Simulation summary

Calculations on Hf$_2$IrGa$_3$ [R$\bar{3}$m, No. 166] with HSEsol yield a theoretical electronic band gap of 0.00 eV.